Relaxed structures from a DFT study of these cases:
- the Al-Mo pair (Al on Cu's site and Mo on Cu's site) in Cu (Fm-3m); 108-site supercell
- Al on Cu's site in Cu (Fm-3m); 108-site supercell
- Mo on Cu's site in Cu (Fm-3m); 108-site supercell

They can include metastable forms, forms that only their symmetry keeps from distorting, and reference structures, such as a clean host or a free molecule. Many lattices were held, and may come from another functional. Learned potentials proposed many of the starting structures, and made any amorphous part.

A supercell with Al in place of Cu and Mo in place of Cu (1 Al, 106 Cu and 1 Mo atoms), relaxed in r2SCAN:
108
Lattice="0 0 10.7158 10.7158 0 0 0 10.7158 0" pbc="T T T"
Cu 0.039 0.029 0
Al 7.096 0.048 0
Cu 1.803 1.802 0
Cu 5.338 1.806 0
Cu 8.942 1.794 0
Cu 0.008 3.576 0
Cu 3.571 3.573 0
Cu 7.146 3.576 0
Cu 1.805 5.339 0
Cu 5.342 5.341 0
Cu 8.935 5.355 0
Cu 0.047 7.097 0
Cu 3.568 7.135 0
Cu 7.115 7.105 0
Cu 1.789 8.925 0
Cu 5.35 8.918 0
Mo 8.961 8.899 0
Cu 3.568 10.714 0
Cu 1.799 0.01 1.799
Cu 5.328 0.013 1.811
Cu 8.941 0.031 1.825
Cu 0.014 1.801 1.798
Cu 3.565 1.799 1.796
Cu 7.131 1.816 1.811
Cu 1.79 3.576 1.794
Cu 5.345 3.579 1.796
Cu 8.935 3.574 1.791
Cu 0.012 5.346 1.8
Cu 7.134 5.345 1.799
Cu 3.568 5.353 1.794
Cu 1.798 7.132 1.8
Cu 5.343 7.13 1.798
Cu 8.933 7.101 1.829
Cu 0.043 8.927 1.829
Cu 3.57 8.925 1.791
Cu 7.113 8.918 1.825
Cu 0.013 0.011 3.587
Cu 3.564 0.007 3.585
Cu 7.131 0.013 3.587
Cu 1.789 1.794 3.58
Cu 5.347 1.797 3.581
Cu 8.931 1.802 3.586
Cu 0.007 3.574 3.581
Cu 3.568 3.576 3.579
Cu 7.137 3.58 3.585
Cu 8.931 5.341 3.592
Cu 1.791 5.353 3.58
Cu 5.35 5.354 3.58
Cu 0.011 7.132 3.588
Cu 3.57 7.137 3.581
Cu 7.133 7.131 3.587
Cu 1.803 8.929 3.592
Cu 5.342 8.928 3.586
Cu 8.932 8.927 3.577
Cu 1.789 0.007 5.358
Cu 5.347 0.006 5.358
Cu 8.93 0.002 5.358
Cu 0.005 1.794 5.358
Cu 3.567 1.794 5.358
Cu 7.138 1.797 5.358
Cu 1.789 3.574 5.358
Cu 5.35 3.576 5.358
Cu 8.931 3.571 5.358
Cu 0.006 5.352 5.358
Cu 3.57 5.355 5.358
Cu 7.137 5.355 5.358
Cu 1.792 7.138 5.358
Cu 5.35 7.139 5.358
Cu 8.93 7.139 5.358
Cu 0.004 8.93 5.358
Cu 3.573 8.929 5.358
Cu 7.142 8.929 5.358
Cu 0.013 0.011 7.128
Cu 3.564 0.007 7.131
Cu 7.131 0.013 7.129
Cu 1.789 1.794 7.136
Cu 5.347 1.797 7.135
Cu 8.931 1.802 7.13
Cu 0.007 3.574 7.135
Cu 3.568 3.576 7.136
Cu 7.137 3.58 7.131
Cu 8.931 5.341 7.124
Cu 1.791 5.353 7.136
Cu 5.35 5.354 7.136
Cu 0.011 7.132 7.128
Cu 3.57 7.137 7.135
Cu 7.133 7.131 7.128
Cu 1.803 8.929 7.124
Cu 5.342 8.928 7.13
Cu 8.932 8.927 7.139
Cu 1.799 0.01 8.917
Cu 5.328 0.013 8.905
Cu 8.941 0.031 8.89
Cu 0.014 1.801 8.918
Cu 3.565 1.799 8.92
Cu 7.131 1.816 8.905
Cu 1.79 3.576 8.922
Cu 5.345 3.579 8.92
Cu 8.935 3.574 8.924
Cu 0.012 5.346 8.916
Cu 7.134 5.345 8.917
Cu 3.568 5.353 8.922
Cu 1.798 7.132 8.916
Cu 5.343 7.13 8.918
Cu 8.933 7.101 8.886
Cu 0.043 8.927 8.886
Cu 3.57 8.925 8.924
Cu 7.113 8.918 8.89

A supercell with Al in place of Cu and Mo in place of Cu (1 Al, 106 Cu and 1 Mo atoms), relaxed in r2SCAN:
108
Lattice="0 0 10.7158 10.7158 0 0 0 10.7158 0" pbc="T T T"
Cu 0.005 0 0
Mo 3.582 0 0
Al 7.127 0 0
Cu 1.756 1.818 0
Cu 5.382 1.839 0
Cu 8.935 1.797 0
Cu 3.566 3.582 0
Cu 7.159 3.594 0
Cu 10.705 3.587 0
Cu 1.78 5.358 0
Cu 5.357 5.358 0
Cu 8.935 5.358 0
Cu 3.566 7.134 0
Cu 7.159 7.122 0
Cu 10.705 7.129 0
Cu 1.756 8.898 0
Cu 5.382 8.877 0
Cu 8.935 8.919 0
Cu 1.756 0 1.818
Cu 5.382 0 1.839
Cu 8.935 0 1.797
Cu 3.573 1.823 1.823
Cu 7.156 1.808 1.808
Cu 10.706 1.797 1.797
Cu 1.776 3.583 1.796
Cu 5.365 3.591 1.802
Cu 8.935 3.581 1.796
Cu 3.567 5.358 1.79
Cu 7.152 5.358 1.796
Cu 10.713 5.358 1.792
Cu 1.776 7.133 1.796
Cu 5.365 7.124 1.802
Cu 8.935 7.134 1.796
Cu 3.573 8.893 1.823
Cu 7.156 8.908 1.808
Cu 10.706 8.918 1.797
Cu 3.566 0 3.582
Cu 7.159 0 3.594
Cu 10.705 0 3.587
Cu 1.776 1.796 3.583
Cu 5.365 1.802 3.591
Cu 8.935 1.796 3.581
Cu 3.567 3.588 3.588
Cu 7.15 3.583 3.583
Cu 10.714 3.578 3.578
Cu 1.779 5.358 3.578
Cu 5.359 5.358 3.582
Cu 8.934 5.358 3.579
Cu 3.567 7.128 3.588
Cu 7.15 7.133 3.583
Cu 10.714 7.137 3.578
Cu 1.776 8.919 3.583
Cu 5.365 8.914 3.591
Cu 8.935 8.92 3.581
Cu 1.78 0 5.358
Cu 5.357 0 5.358
Cu 8.935 0 5.358
Cu 3.567 1.79 5.358
Cu 7.152 1.796 5.358
Cu 10.713 1.792 5.358
Cu 1.779 3.578 5.358
Cu 5.359 3.582 5.358
Cu 8.934 3.579 5.358
Cu 3.566 5.358 5.358
Cu 7.149 5.358 5.358
Cu 10.715 5.358 5.358
Cu 1.779 7.138 5.358
Cu 5.359 7.134 5.358
Cu 8.934 7.137 5.358
Cu 3.567 8.926 5.358
Cu 7.152 8.92 5.358
Cu 10.713 8.924 5.358
Cu 3.566 0 7.134
Cu 7.159 0 7.122
Cu 10.705 0 7.129
Cu 1.776 1.796 7.133
Cu 5.365 1.802 7.124
Cu 8.935 1.796 7.134
Cu 3.567 3.588 7.128
Cu 7.15 3.583 7.133
Cu 10.714 3.578 7.137
Cu 1.779 5.358 7.138
Cu 5.359 5.358 7.134
Cu 8.934 5.358 7.137
Cu 3.567 7.128 7.128
Cu 7.15 7.133 7.133
Cu 10.714 7.137 7.137
Cu 1.776 8.919 7.133
Cu 5.365 8.914 7.124
Cu 8.935 8.92 7.134
Cu 1.756 0 8.898
Cu 5.382 0 8.877
Cu 8.935 0 8.919
Cu 3.573 1.823 8.893
Cu 7.156 1.808 8.908
Cu 10.706 1.797 8.918
Cu 1.776 3.583 8.919
Cu 5.365 3.591 8.914
Cu 8.935 3.581 8.92
Cu 3.567 5.358 8.926
Cu 7.152 5.358 8.92
Cu 10.713 5.358 8.924
Cu 1.776 7.133 8.919
Cu 5.365 7.124 8.914
Cu 8.935 7.134 8.92
Cu 3.573 8.893 8.893
Cu 7.156 8.908 8.908
Cu 10.706 8.918 8.918

A supercell with Al in place of Cu and Mo in place of Cu (1 Al, 106 Cu and 1 Mo atoms), relaxed in r2SCAN:
108
Lattice="0 0 10.7158 10.7158 0 0 0 10.7158 0" pbc="T T T"
Cu 1.801 1.79 0.013
Cu 5.336 1.795 0.015
Cu 8.941 1.797 0.003
Cu 0.014 3.586 0.011
Cu 3.568 3.582 0.006
Cu 7.135 3.589 0.012
Cu 1.791 5.363 0.006
Cu 5.349 5.364 0.005
Cu 8.934 5.373 0.013
Cu 0.01 7.14 0.006
Cu 3.567 7.139 0.004
Cu 7.138 7.137 0.007
Cu 1.792 8.921 0.005
Cu 5.341 8.913 0.006
Cu 8.939 8.908 0.015
Cu 0.017 10.707 0.012
Cu 3.565 10.71 0.007
Al 7.131 10.703 0.021
Cu 0.007 1.791 1.79
Cu 3.57 1.79 1.789
Cu 7.143 1.797 1.798
Cu 1.792 3.58 1.787
Cu 5.348 3.581 1.79
Cu 8.934 3.579 1.79
Cu 0.008 5.364 1.787
Cu 3.569 5.363 1.788
Cu 7.139 5.364 1.79
Cu 1.791 7.141 1.788
Cu 5.349 7.14 1.79
Cu 8.934 7.141 1.789
Cu 0.009 8.92 1.79
Cu 3.568 8.921 1.79
Cu 7.137 8.911 1.804
Cu 1.792 10.711 1.79
Cu 5.339 10.709 1.804
Cu 8.941 10.715 1.798
Cu 1.801 1.789 3.559
Cu 5.339 1.791 3.559
Cu 8.935 1.791 3.573
Cu 0.014 3.586 3.563
Cu 3.569 3.581 3.567
Cu 7.134 3.587 3.566
Cu 1.792 5.364 3.567
Cu 5.35 5.363 3.569
Cu 8.933 5.373 3.559
Cu 0.009 7.141 3.567
Cu 3.569 7.141 3.57
Cu 7.138 7.137 3.572
Cu 1.791 8.922 3.569
Cu 5.348 8.919 3.572
Cu 8.935 8.911 3.559
Cu 0.015 10.706 3.566
Cu 3.565 10.71 3.572
Cu 7.133 10.705 3.568
Cu 0.039 1.789 5.324
Cu 7.109 1.789 5.323
Cu 1.799 3.585 5.347
Cu 5.343 3.584 5.348
Cu 8.933 3.611 5.324
Cu 0.013 5.371 5.347
Cu 7.134 5.368 5.348
Cu 0.012 8.915 5.348
Cu 7.133 8.912 5.347
Cu 1.796 10.706 5.348
Cu 5.34 10.705 5.347
Cu 8.933 10.681 5.323
Cu 3.57 1.789 5.354
Cu 3.57 5.365 5.352
Cu 1.793 7.142 5.352
Cu 5.349 7.14 5.352
Cu 8.932 7.141 5.354
Cu 3.568 8.921 5.352
Cu 1.792 1.789 7.141
Cu 5.35 1.789 7.141
Mo 8.937 1.793 7.134
Cu 0.037 3.609 7.141
Cu 3.569 3.578 7.141
Cu 7.111 3.608 7.14
Cu 1.802 5.374 7.142
Cu 5.341 5.372 7.142
Cu 8.932 5.364 7.141
Cu 0.006 7.141 7.141
Cu 3.569 7.141 7.141
Cu 7.141 7.138 7.139
Cu 1.8 8.913 7.142
Cu 5.339 8.911 7.14
Cu 8.933 8.922 7.141
Cu 0.036 10.683 7.14
Cu 3.566 10.713 7.139
Cu 7.106 10.678 7.134
Cu 3.569 1.79 8.928
Cu 1.798 3.585 8.938
Cu 5.342 3.584 8.936
Cu 0.013 5.37 8.938
Cu 3.57 5.364 8.934
Cu 7.134 5.37 8.937
Cu 1.792 7.141 8.934
Cu 5.348 7.14 8.931
Cu 8.934 7.141 8.928
Cu 0.012 8.913 8.936
Cu 3.568 8.92 8.931
Cu 7.133 8.907 8.929
Cu 1.798 10.706 8.937
Cu 5.335 10.705 8.929
Cu 0.037 1.79 8.957
Cu 7.109 1.795 8.956
Cu 8.934 3.609 8.957
Cu 8.939 10.681 8.956
